First-principles data

formula & symmetry & system & method & remark & result \\
\hline
Al$_5$W & P6$_3$22, no. 182 & aluminum-on-tungsten-site plus tungsten monovacancy pair & r2SCAN & not checked against measurements; its lowest form is Al vacancy plus 2 × Al on W's site; uses lower magnetic states in which it wasn't relaxed & migration volume along c 3.5 Å³; attempt frequency ν* along the c axis (Vineyard) 870 THz; magnitude of the imaginary frequency at the saddle point along c 2.7 THz \\
Rh & Fm-3m, no. 225 & monovacancy & r2SCAN & not checked against measurements & volume of migration 3.0 Å³; effective attempt frequency ν* from the Vineyard formula 25 THz; absolute value of the saddle-point imaginary phonon frequency 2.9 THz \\
NiSi & Pnma, no. 62 & Ni vacancy & r2SCAN & not checked against measurements; a lower path may exist & migration volume ΔV$_m$ (∥ a) 3.4 Å³; Vineyard attempt frequency along a 230 THz; imaginary mode frequency at the transition state (absolute value), hop along a 4.7 THz \\
Al$_3$V & I4/mmm, no. 139 & vanadium vacancy, D022 structure & r2SCAN & not checked against measurements; uses lower magnetic states in which it wasn't relaxed & ΔV$_m$ for basal-plane hops 6.4 Å³; ν* (Vineyard), ⊥ c 200 THz; magnitude of the imaginary frequency at the saddle point for basal-plane migration 2.0 THz \\
Ru$_2$Al$_3$ & I4/mmm, no. 139 & paired Ru and Al vacancies & r2SCAN & not checked against measurements; a lower path may exist; uses lower magnetic states in which it wasn't relaxed & migration volume along c -1.9 Å³; attempt frequency ν* along the c axis (Vineyard) 19 THz; magnitude of the imaginary frequency at the saddle point along c 3.1 THz \\
ZrSi & Cmcm & Zr vacancy & r2SCAN & not checked against measurements; a lower path may exist & migration volume along c 6.1 Å³; attempt frequency ν* along the c axis (Vineyard) 25 THz; magnitude of the imaginary frequency at the saddle point along c 2.7 THz \\
Pd$_2$Si & P-62m, no. 189 & silicon-on-palladium-site plus palladium monovacancy pair & r2SCAN & not checked against measurements; its lowest form is 2 × Pd vacancy plus Si interstitial; a lower path may exist; the crystal distorts easily, so it may depend on the cell & ΔV$_m$ for basal-plane hops 6.7 Å³; magnitude of the imaginary frequency at the saddle point for basal-plane migration 2.1 THz \\
Al$_3$Zr & I4/mmm, no. 139 & zirconium-on-aluminum-site plus aluminum monovacancy pair, D023 structure & r2SCAN & not checked against measurements & ΔV$_m$ for basal-plane hops 0.8 Å³; ν* (Vineyard), ⊥ c 10 THz; magnitude of the imaginary frequency at the saddle point for basal-plane migration 4.1 THz \\
Os$_2$Al$_3$ & I4/mmm, no. 139 & Os vacancy & r2SCAN & not checked against measurements; a lower path may exist; uses lower magnetic states in which it wasn't relaxed & ΔV$_m$ for basal-plane hops 0.7 Å³; ν* (Vineyard), ⊥ c 0.39 THz; magnitude of the imaginary frequency at the saddle point for basal-plane migration 2.3 THz \\
Cu$_3$Al & Pmmn, no. 59 & paired Cu and Al vacancies, with the a axis shorter than b & r2SCAN & not checked against measurements; its lowest form is 2 × Cu vacancy plus Cu on Al's site; a lower path may exist & migration volume ΔV$_m$ (∥ a) 3.1 Å³; Vineyard attempt frequency along a 6.9 THz; imaginary mode frequency at the transition state (absolute value), hop along a 3.6 THz \\
ScSi & Cmcm, no. 63 & Sc vacancy & r2SCAN & not checked against measurements & migration volume along c 5.8 Å³; attempt frequency ν* along the c axis (Vineyard) 16 THz; magnitude of the imaginary frequency at the saddle point along c 3.9 THz \\
TiSi$_2$ & Fddd, no. 70 & paired Ti and Si vacancies, with a the shortest axis and c the longest & r2SCAN & not checked against measurements; a lower path may exist & migration volume along b -3.1 Å³; Vineyard attempt frequency along b 110 THz; absolute value of the imaginary vibrational frequency of the transition state for the hop along b 3.1 THz \\
AuAl & P2$_1$/m, no. 11 & Al interstitial, cell with β = 92° & r2SCAN & not checked against measurements; a lower path may exist & migration volume across (100) 4.3 Å³; ν* (Vineyard) for the hop across (100) 6.1 THz; modulus of the imaginary mode frequency at the saddle, across (100) 2.2 THz \\
IrSi & Pnma, no. 62 & silicon-on-iridium-site plus iridium monovacancy pair & r2SCAN & not checked against measurements; the perfect crystal would probably distort at 0 K; a lower path may exist; the crystal distorts easily, so it may depend on the cell & migration volume ΔV$_m$ (∥ a) 0.6 Å³; Vineyard attempt frequency along a 6.9 THz; imaginary mode frequency at the transition state (absolute value), hop along a 2.3 THz \\
Pt$_2$Al$_3$ & P-3m1, no. 164 & aluminum-on-platinum-site plus platinum monovacancy pair & r2SCAN & not checked against measurements; a lower path may exist & ΔV$_m$ for basal-plane hops 3.2 Å³; ν* (Vineyard), ⊥ c 38 THz; magnitude of the imaginary frequency at the saddle point for basal-plane migration 2.0 THz \\
Al$_2$Ti & Cmmm, no. 65 & aluminum-on-titanium-site plus titanium monovacancy pair, with the a axis shorter than b & r2SCAN & not checked against measurements; may not be converged with the cell's size; uses lower magnetic states in which it wasn't relaxed & migration volume along b 3.9 Å³; Vineyard attempt frequency along b 58 THz; absolute value of the imaginary vibrational frequency of the transition state for the hop along b 4.0 THz \\
Zr$_4$Al$_3$ & P6/mmm, no. 191 & zirconium-on-aluminum-site plus aluminum monovacancy pair & r2SCAN & not checked against measurements; a lower path may exist; uses lower magnetic states in which it wasn't relaxed & migration volume along c 22.2 Å³; attempt frequency ν* along the c axis (Vineyard) 50 THz; magnitude of the imaginary frequency at the saddle point along c 2.0 THz \\